Simulation summary

tetragonal Ti12PtIn3 in P4/mmm by DFT-LDA → average DOS within approximately ±0.4 eV of the Fermi level 1.439 states/eV per atom
orthorhombic Ti10Ge3Si3 in Amm2, arsenic replacing silicon (As(Si)) (site 2 of 2), sublattice concentration 1/6 by DFT (PBEsol) → energy of substitution -0.5 eV